DFT results

[GGA-PBEsol] BaNi₂As₂ (space group P-3m1, trigonal): formation energy = -0.56 eV per atom
[GGA-PBEsol] BaPdZnIn (space group R3m, rhombohedral): formation energy = -0.45 eV per atom
[GGA-PBEsol] Pt5IrGe2Si (space group Amm2): formation energy = -0.40 eV per atom
[r²SCAN] Zn₃Si₂GeP₆ (space group C2, monoclinic): formation energy = -0.32 eV per atom
[r²SCAN+rVV10] In₃AlAs₂Sb₂ (space group Cmm2, orthorhombic): formation energy = -0.28 eV per atom
[GGA-PBEsol] Sr2MgTe3 (space group P-3m1): formation energy = -1.41 eV per atom
[TPSS] Sc₂AsSe (space group P4/mmm, tetragonal): formation energy = -1.63 eV per atom
[r²SCAN+SOC] Sr2Pd (space group I4/mmm): formation energy = -0.39 eV per atom
[r²SCAN+rVV10] HgV₂O₆ (space group C2/m, monoclinic): formation energy = -2.09 eV per atom
[r²SCAN+SOC] Sc₂PBi (space group P6₃/mmc, hexagonal): formation energy = -1.25 eV per atom
[PET-OMAD-S (machine-learned potential)] Al₄As₃Bi (space group Amm2, orthorhombic): formation energy = -0.25 eV per atom
[BEEF-vdW] Pb₃Sb₂S₄Te₂ (space group R-3m, rhombohedral): formation energy = -0.43 eV per atom
[optB86b-vdW] Sn₂TaS₃Te₃ (space group P3m1, trigonal): formation energy = -0.40 eV per atom
[r²SCAN+SOC] In4LaY (space group F-43m): formation energy = -0.56 eV per atom
[SCAN+rVV10] Ba₂HgO₃ (space group R-3m, rhombohedral): formation energy = -2.17 eV per atom
[r²SCAN] Ba₂Rh₄Ga₂AsP (space group Amm2, orthorhombic): formation energy = -0.93 eV per atom
[GGA-PBEsol] MgZn₅Se₆ (space group P3m1, trigonal): formation energy = -0.75 eV per atom
[LDA] ZnCdHg₃STe₄ (space group Cm, monoclinic): formation energy = -0.19 eV per atom
[r²SCAN] Na₃Au₂Br (space group P4/mmm, tetragonal): formation energy = -0.74 eV per atom
[MACE-MPA-0 (machine-learned potential)] SrCaSc₂P₂O₂ (space group Pm, monoclinic): formation energy = -2.17 eV per atom
[PET-MAD-S 1.6 (machine-learned potential)] Al₂SeS (space group Pmn2₁, orthorhombic): formation energy = -0.86 eV per atom
[GGA-PBEsol] CsSrCl3 (space group P4/mbm): formation energy = -2.37 eV per atom
[LDA] GaAl₂B₂Sb₅ (space group R3m, rhombohedral): formation energy = 0.24 eV per atom
[GGA-PBEsol] WTaC₂ (space group Pmm2, orthorhombic): formation energy = -0.24 eV per atom